First-principles data

Within HSE06, the Se$_{\mathrm{Te}}$ defect (site 3 of 7) in Cd$_2$Hg$_3$Zn$_2$Te$_7$ (Cm) (site fraction 1/21) (remark: doubtful: it includes the strain energy of another functional's geometry) is found to have a ΔE$_{sub}$ of -0.04 eV. The Sb$_{\mathrm{Te}}$ defect (site 1 of 3) in WMoSeTe$_3$ (Pmm2) (site fraction 1/12) was studied in LDA (remark: doubtful: it includes the strain energy of another functional's geometry), where its ΔE$_{sub}$ equals 1.13 eV. Within PET-OMat-S (machine-learned potential), the Al$_{\mathrm{Pt}}$ defect in Zr$_4$PtAg (P4/mmm) (site fraction 1/4) is found to have a ΔE$_{sub}$ of 1.66 eV. Within PBEsol, Sn substituting for In (site 2 of 3) in YSc3In3N7 (Cm) (1 in 9) is found to have a ΔE$_{sub}$ of 0.81 eV. The Zn$_{\mathrm{Mg}}$ defect in Mg$_2$Pt$_9$Ag (P4/mmm) (site fraction 1/4) was studied in vdW-DF-C09 (remark: doubtful: it includes the strain energy of another functional's geometry), where its ΔE$_{sub}$ equals 0.91 eV. Within MACE-MPA-0 (machine-learned potential), the Mg$_{\mathrm{Na}}$ defect in NaC (Immm) (site fraction 1/16) is found to have a ΔE$_{sub}$ of -0.83 eV. Ge substituting for Co in fluorite-type CoSi2 (Fm-3m) (1 in 8) was studied in r²SCAN, where its ΔE$_{sub}$ equals 2.57 eV. Within LDA, Sb substituting for Ge in beta-MoGe2 (I4/mmm) (1 in 18) (remark: doubtful: it includes the strain energy of another functional's geometry) is found to have a ΔE$_{sub}$ of 0.98 eV. The Sb$_{\mathrm{P}}$ defect (site 3 of 4) in In$_4$Al$_3$P$_4$As$_3$ (Cm) (site fraction 1/12) was studied in HSE06 (remark: doubtful: it includes the strain energy of another functional's geometry), where its ΔE$_{sub}$ equals 0.92 eV. The Ge$_{\mathrm{Te}}$ defect (next to 1 Ti and 2 Zr) in ZrTiTe$_4$ (P2/m) (site fraction 1/16) was studied in PET-MAD-S 1.6 (machine-learned potential) (remark: doubtful: it includes the strain energy of another functional's geometry), where its ΔE$_{sub}$ equals 2.42 eV. Within BEEF-vdW, the Mg$_{\mathrm{Co}}$ defect in olivine-type CoPO$_4$ (site fraction 1/8) (remark: not the ground state; doubtful: it includes the strain energy of another functional's geometry) is found to have a ΔE$_{sub}$ of -3.90 eV. Within PBEsol, the Se$_{\mathrm{O}}$ defect in rhombohedral BaBiO$_3$ (R$\bar{3}$) (site fraction 1/18) is found to have a ΔE$_{sub}$ of 2.79 eV. The Cl$_{\mathrm{S}}$ defect (site 1 of 2) in SnPtS$_2$Te$_2$ (P3m1) (site fraction 1/8) was studied in PET-MAD-S 1.6 (machine-learned potential) (remark: doubtful: it includes the strain energy of another functional's geometry), where its ΔE$_{sub}$ equals -0.26 eV. Within r2SCAN+rVV10, the Cl$_{\mathrm{C}}$ defect in Ni$_6$In$_2$C (P4/mmm) (site fraction 1/4) (remark: doubtful: it includes the strain energy of another functional's geometry) is found to have a ΔE$_{sub}$ of 1.41 eV. Within MACE-MPA-0 (machine-learned potential), the O$_{\mathrm{N}}$ defect (next to 4 Sc and 2 Zr) in Sc$_3$ZrN$_4$ (Cmmm) (site fraction 1/16) is found to have a ΔE$_{sub}$ of -2.33 eV. The Zn$_{\mathrm{Ag}}$ defect (next to 5 Ag and 7 Pt) in Pt$_7$Ag$_5$ (P2/m) (site fraction 1/10) was studied in MACE-MPA-0 (machine-learned potential), where its ΔE$_{sub}$ equals -1.00 eV. Within optB88-vdW, Ge substituting for C (next to 2 Hf, 1 Mo and 3 Zr) in HfZr2MoC4 (P-1) (1 in 16) (remark: doubtful: it includes the strain energy of another functional's geometry) is found to have a ΔE$_{sub}$ of 3.52 eV. The Ag$_{\mathrm{Ti}}$ defect in FeB-type TiSi (Pnma) (site fraction 1/16) was studied in PBEsol, where its ΔE$_{sub}$ equals 3.29 eV. Within PBEsol, the Na$_{\mathrm{Sr}}$ defect in SrAg$_2$S$_2$ (P$\bar{3}$m1) (site fraction 1/9) is found to have a ΔE$_{sub}$ of 2.88 eV. The P$_{\mathrm{O}}$ defect in La$_3$SnO$_2$ (I4/mmm) (site fraction 1/10) was studied in HSE06, where its ΔE$_{sub}$ equals 4.34 eV. Within HSE06, the I$_{\mathrm{Se}}$ defect (site 1 of 2) in Hg$_2$Zn$_2$SeTe$_3$ (Pm) (site fraction 1/4) (remark: doubtful: it includes the strain energy of another functional's geometry) is found to have a ΔE$_{sub}$ of 0.91 eV. Sb substituting for Te in Hg2SeTe (I-42d) (1 in 8) was studied in TM (remark: doubtful: it includes the strain energy of another functional's geometry), where its ΔE$_{sub}$ equals 0.95 eV. Y substituting for Cr in Cr3Si (Pm-3n) (1 in 24) was studied in HSE06, where its ΔE$_{sub}$ equals 3.05 eV. Within r2SCAN+D3(BJ)-ATM+SOC, Ge substituting for As (next to 3 Ga and 1 In) in In3Ga4As2Sb5 (P1) (1 in 4) (remark: doubtful: it includes the strain energy of another functional's geometry) is found to have a ΔE$_{sub}$ of 0.84 eV. The Bi$_{\mathrm{Te}}$ defect (next to 1 Cd and 3 Zn) in CdZnSeTe (Pm) (site fraction 1/8) was studied in HSE06 (remark: doubtful: it includes the strain energy of another functional's geometry), where its ΔE$_{sub}$ equals 2.49 eV. The S$_{\mathrm{O}}$ defect (2-fold site) in Al$_5$N$_3$O$_3$ (Pmm2) (site fraction 1/12) was studied in AM05 (remark: doubtful: it includes the strain energy of another functional's geometry), where its ΔE$_{sub}$ equals 3.19 eV. Bi substituting for Ge (9-fold site) in ScNi6Ge4 (P-6m2) (1 in 12) was studied in PET-MAD-S 1.6 (machine-learned potential), where its ΔE$_{sub}$ equals 2.29 eV. Hf substituting for Ti in Ti2Ni3Si4 (P21/c) (1 in 8) was studied in HSE06, where its ΔE$_{sub}$ equals -0.15 eV. The Ag$_{\mathrm{Ti}}$ defect in TiNbCo$_4$Al$_2$ (P$\bar{4}$m2) (site fraction 1/4) was studied in HSE06 (remark: doubtful), where its ΔE$_{sub}$ equals 1.37 eV. The Zn$_{\mathrm{Ge}}$ defect (9-fold site) in Sr$_2$Au$_2$Ge$_3$ (P2$_1$/m) (site fraction 1/12) was studied in HSE06, where its ΔE$_{sub}$ equals 0.04 eV. The Lu$_{\mathrm{In}}$ defect in 3R-AgInO$_2$ (site fraction 1/7) was studied in r2SCAN+D3(BJ)-ATM, where its ΔE$_{sub}$ equals -4.69 eV. The Ni$_{\mathrm{Pt}}$ defect (4-fold site) in Ca$_2$TaPt$_3$Si$_4$ (C222) (site fraction 1/9) was studied in PBEsol, where its ΔE$_{sub}$ equals 1.16 eV.